First-principles data

At the MS-B86bl level, ErScO2 (R-3m) shows a volume per atom of 17.0 Å³ per atom.
According to r²SCAN+D3(BJ)-ATM, RhTa3W2 (P4/mmm) has a N(E) within ~0.4 eV of E_F of 0.617 states/eV per atom.